Computed values

Al4Cu2MoNb (P-4m2, no. 115) was studied in DFT (PBEsol), where its electronic DOS in a window of about ±0.2 eV centered on the Fermi energy equals 0.683 states/eV per atom, its GH equals 49.22 GPa, its polycrystalline Young's modulus (Hill) equals 132.8 GPa, its C11 equals 187.4 GPa, its C12 equals 178.5 GPa and its C13 equals 96.97 GPa.
Y2TeSe (P4mm, no. 99) was studied in DFT-LDA, where its electronic DOS in a window of about ±0.2 eV centered on the Fermi energy equals 0.476 states/eV per atom and its mean magnitude of the group velocity on the Fermi surface equals 5.736 10⁵ m/s.
Within r2SCAN meta-GGA, PdY (Cmcm, no. 63) (-2.4% uniaxial strain along [010]) is found to have an electronic DOS in a window of about ±0.2 eV centered on the Fermi energy of 0.632 states/eV per atom, a mean magnitude of the group velocity on the Fermi surface of 5.025 10⁵ m/s, an energy difference ΔE with respect to the unstrained lattice of 3.632 meV atom⁻¹ and a uniaxial stress σ (positive in tension) of -2.259 GPa.
Within r²SCAN+SOC, ZnAuPd (I4mm, no. 107) (+2.25% biaxial strain in the (001) plane) is found to have an electronic DOS in a window of about ±0.2 eV centered on the Fermi energy of 0.317 states/eV per atom and a mean magnitude of the group velocity on the Fermi surface of 8.478 10⁵ m/s.